DFT results

P63/mmc BaAgP(10-12) on F-43m NbRuSb(110) by r²SCAN+rVV10 with HSE06 band edges -> valence band lineup (film measured from the substrate) 0.29 eV, conduction band lineup (film measured from the substrate) 0.03 eV
F-43m AlAs(110) on I-42d CuInS2(110) by r²SCAN+rVV10 -> valence band lineup (film measured from the substrate) -0.19 eV
V(110) on NiSi2(110) (fluorite structure) by r²SCAN+rVV10 -> interfacial spacing d 1.99 angstrom
Y$_{3}$Si$_{5}$–Si(001) interface, with Hf segregated at the interface by r2SCAN -> γ$_{int}$ 0.72 J/m^2